Computed values

Q: What does SevenNet-l3i5 (machine-learned potential) give for orthorhombic MgNiZn in Imma?
A: The arithmetic mean of the Voigt and Reuss shear moduli is 42.36 GPa and the VRH Young's modulus is 111.8 GPa.

Q: What does MACE-MPA-0 (machine-learned potential) give for monoclinic ordered Si₀.₅Ge₀.₅ in Cm?
A: The arithmetic mean of the Voigt and Reuss shear moduli is 44.65 GPa and the VRH Young's modulus is 112.5 GPa.